First-principles data

Cu2AsO4 (I41/amd)
functional: r2SCAN
lattice parameter along the a axis: 5.622 Å
unit cell dimension c: 10.06 Å

Ca1 Ga2 Ni2, thin (100)-oriented layer, ~8 Å thick, outermost Ca replaced by Sr
functional: r2SCAN
E_vac − E_F: 3.58 eV

TaRu2RhAl2 (P4mm), neutral Al vacancy (next to 5 Al, 4 Rh, 4 Ru and 1 Ta), 48-atom cell
functional: GAM
DOS within ~0.4 eV of E_F: 0.640 states/eV per atom

hexagonal Mn3Ge (P63/mmc), Ni substituting for Ge, 1 in 6
functional: r2SCAN
lattice parameter along the a axis: 5.398 Å
unit cell dimension c: 4.318 Å
⟨d⟩ from the doped site to its 12 NNs: 2.689 Å
relative change in volume per atom: -3.028 %

Pd8 Ti2 V1 (C2/m, monoclinic)
functional: SevenNet-0 (machine-learned potential)
remark: doubtful: it relaxed to a cell whose proportions differ from the given one's by over 8%
Hill shear modulus: 28.75 GPa
Young's modulus (Voigt–Reuss–Hill average): 81.40 GPa
Voigt-Reuss-Hill Poisson ratio ν_VRH: 0.415
aggregate compressional wave velocity V_P: 4.483 km s⁻¹
transverse elastic wave velocity in the polycrystal: 1.705 km s⁻¹
Debye temperature (elastic): 232.3 K

molybdenum mononitride (P6_3/mmc, hexagonal), Lu_Mo (site 1 of 2), on 1 of 16 sublattice sites
functional: PBEsol
ΔE_sub: -1.82 eV

Ag4 Au4 Pd1 (I4/mmm, tetragonal)
functional: MACE-MPA-0 (machine-learned potential)
average volume per atom: 17.6 Å^3/atom

chlorothiodithiazyl chloride (P2_1, monoclinic)
functional: HSE03
computed lowest direct band-gap energy E_dir: 2.719 eV
hole effective mass (harmonic mean over directions): 2.101 mₑ